DFT results

We ran r²SCAN+rVV10 on monoclinic (P21/c) ZrO2 where Sc occupies 6.25% of the cation sites and H occupies 3.12% of the anion sites (fully relaxed Zr30Sc2O62H2 supercell, one special quasi-random structure) (remark: not checked against measurements) and found that its min(apc, bpc, cpc) is 5.137 Å, its intermediate edge length of the pseudocubic cell is 5.208 Å and its long-axis lattice parameter of the pseudocubic cell is 5.303 Å. We ran DFT-PBEsol on polar o-Hf0.5Zr0.5O2 with 6.25% of the cations replaced by Sr and 3.12% of the O sites left vacant as compensation (epitaxially strained to the (001) plane of the polar phase at -2% biaxial strain, in its own lowest-energy orientation, single Hf15Zr15Sr2O62 SQS) (remark: not checked against measurements) and found that its min(apc, bpc, cpc) is 4.939 Å, its intermediate edge length of the pseudocubic cell is 5.160 Å and its long-axis lattice parameter of the pseudocubic cell is 5.291 Å. When Al+V co-substituted ZrO2 with the tetragonal P42/nmc structure (cation-site fractions: 3.12% Al, 3.12% V) (fully relaxed Zr30AlVO64 supercell, one special quasi-random structure) is calculated with r²SCAN+rVV10 (remark: not checked against measurements), the min(apc, bpc, cpc) is 5.070 Å, the intermediate edge length of the pseudocubic cell is 5.074 Å and the long-axis lattice parameter of the pseudocubic cell is 5.201 Å. When antipolar orthorhombic (Pbca) HfO2 with Si on 3.12% of the cation sites and Ce on 3.12% of the cation sites (stress-free, one quasi-random Hf30SiCeO64 cell) is calculated with DFT-r2SCAN (remark: not checked against measurements), the min(apc, bpc, cpc) is 5.010 Å, the intermediate edge length of the pseudocubic cell is 5.076 Å and the long-axis lattice parameter of the pseudocubic cell is 5.223 Å. We ran DFT-r2SCAN on co-substituted orthorhombic Hf0.5Zr0.5O2 (space group Pbcn, No. 60) with 6.25% La occupancy of the cation sites and 3.12% H occupancy of the anion sites (fully relaxed Hf15Zr15La2O62H2 supercell, one special quasi-random structure) (remark: not checked against measurements) and found that its min(apc, bpc, cpc) is 5.002 Å, its intermediate edge length of the pseudocubic cell is 5.238 Å and its long-axis lattice parameter of the pseudocubic cell is 5.719 Å. When Mg:Hf0.5Zr0.5O2 in the antipolar Pbca phase, 6.25 cation% Mg, with compensating V_O on 3.12% of O sites (epitaxially strained to the (111) plane of the polar phase at +2% biaxial strain, in its own lowest-energy orientation, single Hf15Zr15Mg2O62 SQS) is calculated with r²SCAN+rVV10 (remark: not checked against measurements), the min(apc, bpc, cpc) is 5.053 Å, the intermediate edge length of the pseudocubic cell is 5.129 Å and the long-axis lattice parameter of the pseudocubic cell is 5.250 Å. When orthorhombic antipolar Hf0.75Zr0.25O2 (space group No. 61, Pbca) containing uncompensated oxygen vacancies on 6.25% of the O sublattice (fully relaxed Hf24Zr8O60 supercell, one special quasi-random structure) is calculated with r²SCAN+rVV10 (remark: not checked against measurements), the min(apc, bpc, cpc) is 5.002 Å, the intermediate edge length of the pseudocubic cell is 5.024 Å and the long-axis lattice parameter of the pseudocubic cell is 5.225 Å. When Mg+W co-substituted HfO2 with the tetragonal P42/nmc structure (cation-site fractions: 6.25% Mg, 6.25% W) (fully relaxed Hf28Mg2W2O64 supercell, one special quasi-random structure) is calculated with DFT-HSE06 (remark: not checked against measurements; the tetragonal cell is distorted, and is tetragonal only on average), the min(apc, bpc, cpc) is 5.053 Å, the intermediate edge length of the pseudocubic cell is 5.063 Å and the long-axis lattice parameter of the pseudocubic cell is 5.277 Å. We ran DFT-r2SCAN on (Al,Gd):Hf0.5Zr0.5O2, tetragonal P42/nmc, 3.12% Al plus 3.12% Gd cation-site substitution with compensating vacancies on 1.56% of O sites (fully relaxed Hf15Zr15AlGdO63 supercell, one special quasi-random structure) (remark: not checked against measurements) and found that its min(apc, bpc, cpc) is 5.087 Å, its intermediate edge length of the pseudocubic cell is 5.089 Å and its long-axis lattice parameter of the pseudocubic cell is 5.211 Å.